Computed values

r²SCAN gives an O vacancy near the interface of SiO2 on the polar faces of 4H-SiC (model 3) (3.8 Å into the amorphous SiO2 from interface 1, the Si face, (0001), of 4H-SiC against SiO2, at a site bonded to 2 Si) (remark: one site in one model; includes a wider rearrangement of the stack; its rebonding leaves an atom further out short of a bond; not converged with the cell's size; the same calculation in HSE06 missed its lab check) a transition level above valence band of 4H-SiC (+2/0) of 0.73 eV.